CsGdCdSe3 [Cmcm] by PBE0 (remark: in its own antiferromagnetic order) → magnetic moment 0.0 μ_B/atom